Calculated properties

C16H14F2O3S (P1) / hybrid DFT (HSE06) / theoretical band gap 3.97 eV